## glassy HfSiAlOx (Hf:Si:Al = 43:39:18)
r2SCAN with HSE06's shift results
remark: a learned potential made the glass
computed Eg (Tauc): 6.09 eV
refractive index n at λ = 633 nm: 1.773

## glassy Sn–Ge–Se (9 at.% Sn, 36 at.% Ge and 55 at.% Se)
r2SCAN results
remark: a learned potential made the glass
static dielectric constant: 19.9

## glassy Si-B-Mg-O-N (cation ratio Si:B:Mg = 51:27:22, N/(N+O) = 0.15)
r2SCAN with HSE06's shift results
remark: a learned potential made the glass
computed Eg (Tauc): 5.76 eV
refractive index n at λ = 633 nm: 1.591

## glassy ZnWGeOx (Zn:W:Ge = 63:20:17)
r2SCAN with HSE06's shift results
remark: a learned potential made the glass
computed Eg (Tauc): 4.15 eV
refractive index n at λ = 633 nm: 1.924

## amorphous Si85Al15 oxide
r2SCAN+rVV10 results
remark: a learned potential made the glass
gravimetric density: 2.341 g/cc
elastic modulus (E): 73.5 GPa
mean cation coordination number: 4.02
mean bond length: 1.636 Å
energy of formation from the elements: -2.98 eV/atom

## glassy titanium zirconium oxide (Ti₀.₈Zr₀.₂O₂)
r2SCAN with HSE06's shift results
remark: a learned potential made the glass
computed Eg (Tauc): 4.03 eV
refractive index n at λ = 633 nm: 2.399

## glassy Ge–Sb–Te–Se (20 at.% Ge, 28 at.% Sb, 5 at.% Te and 47 at.% Se)
r2SCAN+rVV10 results
remark: a learned potential made the glass
gravimetric density: 5.117 g/cc
elastic modulus (E): 22.7 GPa
average atomic coordination: 2.74
mean bond length: 2.600 Å
energy of formation from the elements: -0.120 eV/atom

## glassy Ge–Te–S (27 at.% Ge, 28 at.% Te and 45 at.% S)
r2SCAN with HSE06's shift results
remark: a learned potential made the glass; this method failed a lab check: Tauc gap, between like materials
computed Eg (Tauc): 1.33 eV

## glassy Ge–As–Te (20 at.% Ge, 41 at.% As and 39 at.% Te)
r2SCAN results
remark: a learned potential made the glass
static dielectric constant: 20.8

## amorphous Zr52Cu28Si15Ti5
r2SCAN results
remark: a learned potential made the glass
gravimetric density: 6.553 g/cc
average atomic coordination: 12.0
mean bond length: 2.950 Å
energy of formation from the elements: -0.257 eV/atom

## glassy BZnAlOx (B:Zn:Al = 65:27:8)
r2SCAN+rVV10 results
remark: a learned potential made the glass
gravimetric density: 3.116 g/cc
elastic modulus (E): 63.2 GPa
mean cation coordination number: 3.62
mean bond length: 1.636 Å
energy of formation from the elements: -2.36 eV/atom

## glassy SiTaHfZrOx (Si:Ta:Hf:Zr = 50:24:21:5)
r2SCAN with HSE06's shift results
remark: a learned potential made the glass
computed Eg (Tauc): 5.35 eV
refractive index n at λ = 633 nm: 1.750

## amorphous Si54Mg40B6 oxynitride with 35% N
r2SCAN results
remark: a learned potential made the glass
static dielectric constant: 7.90

## glassy hafnium zirconium silicon oxide (Zr/(Hf+Zr+Si) = 0.36, Si/(Hf+Zr+Si) = 0.06)
r2SCAN with HSE06's shift results
remark: a learned potential made the glass
computed Eg (Tauc): 5.29 eV
refractive index n at λ = 633 nm: 2.099

## amorphous N55Si30B15 at 2.791 g/cm³
r2SCAN+rVV10 results
remark: a learned potential made the glass
elastic modulus (E): 248 GPa
mean bond length: 1.677 Å
energy of formation from the elements: -1.05 eV/atom
pressure (p): -4.7 GPa

## glassy Ge–Sb–Se (10 at.% Ge, 46 at.% Sb and 44 at.% Se)
r2SCAN with HSE06's shift results
remark: a learned potential made the glass
refractive index n at λ = 1550 nm: 4.211

## glassy GaSiGeOx (Ga:Si:Ge = 50:30:20)
r2SCAN+rVV10 results
remark: a learned potential made the glass
gravimetric density: 3.875 g/cc
elastic modulus (E): 73.2 GPa
mean cation coordination number: 4.25
mean bond length: 1.785 Å
energy of formation from the elements: -2.21 eV/atom

## amorphous Si70Al15B10Mg5 oxide
r2SCAN+rVV10 results
remark: a learned potential made the glass
gravimetric density: 2.211 g/cc
elastic modulus (E): 62.4 GPa
mean cation coordination number: 3.95
mean bond length: 1.648 Å
energy of formation from the elements: -2.93 eV/atom

## glassy SiBCN (atomic ratio Si:B:C:N = 29:26:21:24, density 2.525 g/cm³)
r2SCAN+rVV10 results
remark: a learned potential made the glass
elastic modulus (E): 228 GPa
mean bond length: 1.765 Å
energy of formation from the elements: -0.321 eV/atom
pressure (p): -5.6 GPa

## glassy Ge–Te–Se (5 at.% Ge, 80 at.% Te and 15 at.% Se)
r2SCAN with HSE06's shift results
remark: a learned potential made the glass; this method failed a lab check: Tauc gap, between like materials
computed Eg (Tauc): 0.595 eV

## glassy AsSbSe (atomic ratio As:Sb:Se = 40:20:40)
a learned potential results
specific mass: 4.791 g/cc
atomic density: 33.58 atoms/nm³
average coordination number Z: 2.678

## glassy Ge–Sb–Te–Se (21 at.% Ge, 25 at.% Sb, 25 at.% Te and 29 at.% Se)
r2SCAN results
remark: a learned potential made the glass
static dielectric constant: 30.5

## glassy SiPBOx (Si:P:B = 73:20:7)
r2SCAN with HSE06's shift results
remark: a learned potential made the glass
computed Eg (Tauc): 7.85 eV
refractive index n at λ = 633 nm: 1.473

## glassy AlBZrSiOx (Al:B:Zr:Si = 43:29:19:9)
r2SCAN with HSE06's shift results
remark: a learned potential made the glass
computed Eg (Tauc): 5.65 eV
refractive index n at λ = 633 nm: 1.713